crystal	symmetry	case	experiment	functional	calculated bandgap [eV]
monoclinic KAgAlF$_{6}$	C2, monoclinic	-	-	HSE06	0.00
monoclinic ScGe$_{2}$GaSeS$_{4}$	Cm, monoclinic	with the lattice vectors of ScGe$_{2}$SbSeS$_{4}$	-	GW (G0W0@r2SCAN)	0.81
orthorhombic Cu$_{2}$GeSSe$_{2}$	Cmc2$_{1}$, orthorhombic	-	-	HISS	1.71
orthorhombic CsMg$_{2}$Cd$_{2}$As$_{3}$	Pmmm, orthorhombic	with the lattice vectors of CsMg$_{2}$Zn$_{2}$As$_{3}$	-	HSEsol	1.05
hexagonal InGaO$_{3}$	-	-	InGaO3 (β-Ga2O3 type, C2/m): band gap = 3.3 eV (approximate)	r2SCAN	2.22
fluorite CdF$_{2}$	-	uniaxially strained by -1.5% along [111]	unstrained CdF2 (Fm-3m): band gap = 8.0 eV (approximate value)	HSE06	5.16
hexagonal Ni$_{3}$InSi$_{2}$	P6/mmm, hexagonal	-	-	HSE06	0.00
YAlO$_{3}$ perovskite	-	-	-	HSE06	7.44
orthorhombic Li$_{2}$CdGeSe$_{2}$Te$_{2}$	Fmm2, orthorhombic	-	-	EV93	1.03
monoclinic BiPTe$_{2}$IBr	Pm, monoclinic	-	-	B3PW91	1.24
defect chalcopyrite CdIn$_{2}$Te$_{4}$	I-4, tetragonal	at a pressure of 3 GPa	CdIn2Te4 (I-4) at ambient pressure: band gap = 1.15 eV (indirect)	DD-r2SCANH	1.88
Sc2MoAl2Ga	C2/m	+1.8% shear strain between [010] and [100]	-	AM05	0.00
ZrMo2O8	Pmn21	+2% uniaxial strain along [001], other dimensions held	-	PBEsol	3.19
SnO	Pmn21	-	SnO (P4/nmm): band gap = 0.7 eV (indirect, approximate)	r2SCAN+rVV10	1.67
trigonal Ca$_{3}$S$_{2}$Te	P-3m1, trigonal	-2.25% (0001) biaxial strain, out-of-plane dimension fixed	-	TASK	2.12
rhombohedral MnCdSe$_{2}$	R-3m, rhombohedral	with the lattice vectors of MnHgSe$_{2}$	-	AM05	0.00